TaMoTe4, nanosheet | PBE | work function φ: 4.81 eV